Calculated properties

PbCs4Ge3 (P-43n, #218) by DFT (r2SCAN) → total magnetic moment per atom 0.0 Bohr magnetons per atom
In2CsSbAs (Pmmn, #59), (102)-oriented surface by DFT (PBEsol) → E_surf 0.3 J/m2
MgCuSn (F-43m), (100) surface by DFT (r2SCAN) → vacuum work function 4.1 eV
Pd4La5S (Immm, #71), (010)-oriented surface by DFT (PBEsol) → E_surf 0.7 J/m2
Ga5Mn13Cu6Te24 (C222, #21) by r²SCAN+rVV10 → maximum local moment m_max 4.32 μB, magnetization 0.03 T, abs(P(EF)) 97 %, energy gain of the FM state over the most stable alternative spin configuration -83 meV per magnetic atom
Ta2SnMg2O9 (R-3c, #167), (10-14)-oriented surface by DFT (r2SCAN) → E_surf 1.1 J/m2
AlNa3As2 (Ibam, #72) by DFT (r2SCAN) → density 2.82 g/cm³, ΔE vs. competing phases -42 meV/atom, cohesive energy 2.76 eV/atom [observed: density = 2.8 g/cm³ (orthorhombic, calculated from lattice parameters, X-ray)]
ordered ZnSe0.5S0.5 (R3m, #160), temperature: 300 by DFT (r2SCAN) → κph ∥ c (300 K, BTE, r2SCAN) 16.55 W/(m K)
BaN4 (I4/mmm, #139), wavelength: 532, thickness: 10 by DFT (PBEsol) → CIE a* -13, CIE 1976 colour parameter b* 38, chroma C* 40, solar absorption efficiency of a flat surface 34 %, daylight transmittance at a film thickness of 10 nm 88 %, width of the photon-energy interval showing hyperbolic behaviour 0.03 eV
NbTa2C2N (P63/mmc, #194) by DFT (r2SCAN) → mean atomic volume 11 Å³ per atom
SnRa3 (Pnma, #62) by DFT (r2SCAN) → mean atomic volume 55 Å³ per atom
ordered Sr2BeGe0.5Si1.5O7 (Cm, #8) by DFT (r2SCAN) → static εr 8
antiferroelectric WMgPb2O6 by DFT (r2SCAN) → calculated lowest direct bandgap 2.75 eV
Al5Zn (P63/mmc, #194) by DFT (PBEsol) → total magnetic moment per atom 0.0 Bohr magnetons per atom
InNb3N (Pm-3m, #221) by DFT (PBEsol) → formation enthalpy -0.5 eV/atom
Bi2SiTeO8 (P-1) by r²SCAN+rVV10 → total magnetic moment per atom 0.0 Bohr magnetons per atom